When IrNi8 (I4/mmm) is calculated with HSEsol, the volume per atom is 11.2 Å3/atom.
When AgH2OCl (Pmma) ((001) in-plane biaxial strain of -1%) is calculated with HSE06, the computed direct band gap is 2.949 eV and the median optical transition energy E_med is 10.37 eV.
We ran PET-OMat-S (machine-learned potential) on Pd2Ni3GeSi3 (Amm2) (shear strain of +2.4% between the [010] and [100] directions) and found that its energy difference ΔE with respect to the unstrained lattice is 1.188 meV/atom and its τ is 1.182 GPa.
We ran EAM (force field) on WPt7 (Fm-3m) and found that its volume per atom is 15.3 Å3/atom.
Experiment gives AgCl (phase not stated) a band gap of 3.3 eV (single crystal, 4.2 K, indirect). We ran PBEsol on silver monochloride (AgCl) (R3m) and found that its computed VBM–CBM gap is 1.03 eV.
When NiPt3Te4 (Fmmm) ((001) in-plane biaxial strain of +3%, no out-of-plane cell relaxation) is calculated with OFR2, the DOS near E_F (about ±0.2 eV) is 0.213 states/eV per atom.
When NiPdIn2 (Pmm2) is calculated with SevenNet-0 (machine-learned potential), the formation enthalpy is -0.31 eV/atom.
When Mn3FePt4 (P4/mmm) is calculated with r2SCAN (remark: not the ground state), the second-order elastic constant C13 is 151.4 GPa, the second-order elastic constant C33 is 260.8 GPa, the second-order elastic constant C44 is 101.3 GPa, the maximum spin magnetic moment on a single atom is 4.158 Bohr magnetons, the Poisson's ratio (Hill) is 0.310 and the longitudinal wave speed c_L in a polycrystal is 4.539 km/s.
We ran r2SCAN on B2AsBi (R3m) (+1% [11-20] uniaxial strain) and found that its energy difference ΔE with respect to the unstrained lattice is 1.095 meV/atom and its uniaxial stress (+ tensile, − compressive) is 2.032 GPa.
We ran r2SCAN+rVV10 on Ni2GaSnAl (P2_1/m) and found that its formation enthalpy is -0.37 eV/atom.
When M-type lutetium orthotantalate ((001) in-plane biaxial strain of -0.5%) is calculated with PET-OMat-S (machine-learned potential), the energy difference ΔE with respect to the unstrained lattice is 0.490 meV/atom and the mean in-plane stress (negative in compression) is -1.286 GPa.
We ran r2SCAN on Cs2CaPb2Te4 (C2/m) and found that its crystallographic density D_x is 5.415 g/cm3, its mean nearest-neighbour distance is 3.185 Å, its lattice parameter a is 19.51 Å, its b-axis length is 4.554 Å, its cell length c is 9.560 Å and its ∠(a, c) of the conventional cell is 117.3 deg.
We ran SevenNet-0 (machine-learned potential) on Cs2SeS2 (Cmc2_1) (-3% strain along the [001] axis, no transverse cell relaxation) and found that its energy difference ΔE with respect to the unstrained lattice is 1.613 meV/atom and its uniaxial stress (+ tensile, − compressive) is -0.471 GPa.
We ran HISS on Ca2YS3 (P-3m1) and found that its second-order elastic constant C33 is 129.2 GPa, its second-order elastic constant C44 is 61.62 GPa, its Poisson's ratio (Hill) is 0.220, its longitudinal wave speed c_L in a polycrystal is 6.549 km/s, its S-wave velocity of the polycrystalline material is 3.926 km/s and its θ_D from the mean sound velocity is 460.9 K.
Measurements on unstrained InBi (P4/nmm) find a = 5.015, c = 4.78 Å. When indium monobismuthide (InBi) (P4/nmm) ((100) in-plane biaxial strain of -1.2%) is calculated with r2SCAN, the cell length c is 5.247 Å, the crystallographic density D_x is 8.628 g/cm3, the mean nearest-neighbour distance is 3.077 Å, the shortest center-to-vertex distance in the Bi coordination polyhedron is 3.077 Å, the longest Bi–X distance (X = first-shell neighbor) is 3.093 Å and the out-of-plane strain ε_⊥ for the (100) orientation is 1.248 %.
When Sr3Pb3N2Bi2 (P-3m1) (P = 2 GPa) is calculated with r2SCAN, the volumetric strain is -5.014 %.